DFT results

HSE06 run on Si, interstitial ruthenium (Ru_i), charge 0, spin 1, about Td symmetry, nucleus: Si with 4 Si at 2.35 to 2.36 Å, 4.73 Å from the atom with the most spin, mean of 4 alike finished: site spin magnetisation (Voronoi-cell integration) = -0.002 electrons, local p-channel spin population (PAW-sphere projection) = -0.001 electrons
ωB97M-V//PBE0-D3(BJ) run on gas-phase reaction GaMe2(NHiPr) → GaHMe2 + HN=CMe2 (remark: not checked against measurements) finished: H_TS − H_reactants at 298 K, single step = 138.2 kJ mol⁻¹, Δ‡G (one step, 298 K, 1 bar) = 142 kJ mol⁻¹, Δ‡G (one step, 500 K, 1 bar) = 143 kJ mol⁻¹, Δ‡G (one step, 700 K, 1 bar) = 143 kJ mol⁻¹